Computed values

compound & space group & system & functional & remark & result \\
\hline
indium gallium zinc oxide & No. 10 & In-site W paired with an In monovacancy, row-ordered Ga/Zn, charge state 0, at two In sites, one coordinated by 6 O (2.15–2.21 Å), the other by 6 O (2.17–2.23 Å) & r²SCAN & such values missed their lab check, which had only other elements & initial-state In 3d binding-energy shift from the perfect crystal (one atom 2.8 Å from the defect's centre) 0.44 eV; initial-state In 3d binding-energy shift from the perfect crystal (one atom 4.2 Å from the defect's centre) -0.38 eV; initial-state In 3d binding-energy shift from the perfect crystal (one atom 4.3 Å from the defect's centre) -0.51 eV; initial-state In 3d binding-energy shift from the perfect crystal (one atom 4.8 Å from the defect's centre) -0.58 eV \\
zinc-blende indium monophosphide & No. 216 & P monovacancy, charge state +1 & r²SCAN & such values missed their lab check, which had only other elements; one k-point can split like atoms by about 0.3 eV & initial-state In 3d binding-energy shift from the perfect crystal (mean over 2 atoms 2.1 Å from the defect's centre) 0.67 eV; initial-state In 3d binding-energy shift from the perfect crystal (one atom 2.8 Å from the defect's centre) 0.87 eV; initial-state In 3d binding-energy shift from the perfect crystal (one atom 2.9 Å from the defect's centre) 0.90 eV; initial-state P 2p binding-energy shift from the perfect crystal (mean over 2 atoms 4.0 Å from the defect's centre) 0.30 eV; initial-state P 2p binding-energy shift from the perfect crystal (mean over 4 atoms 4.1 Å from the defect's centre) 0.15 eV; initial-state P 2p binding-energy shift from the perfect crystal (mean over 2 atoms 4.2 Å from the defect's centre, the lower in value of 2 sorts there) 0.36 eV \\
bixbyite In2O3 & Ia-3 & Sb on In's site, charge +2, on the In site with 6 O at 2.18 Å & r²SCAN & such values missed their lab check, which had only other elements & initial-state In 3d binding-energy shift from the perfect crystal (mean over 6 atoms 3.4 Å from the defect's centre) 0.86 eV; initial-state In 3d binding-energy shift from the perfect crystal (mean over 3 atoms 3.9 Å from the defect's centre) 0.68 eV \\
CuAu-type InGaAs$_2$ & - & In-site Si, alternating In and Ga (001) planes (real alloy largely random), charge state +1 & r²SCAN & such values missed their lab check, which had only other elements; one k-point can split like atoms by about 0.3 eV & initial-state In 3d binding-energy shift from the perfect crystal (mean over 4 atoms 4.1 Å from the defect's centre) 0.25 eV; initial-state Ga 2p binding-energy shift from the perfect crystal (mean over 7 atoms 4.1 Å from the defect's centre) 0.30 eV \\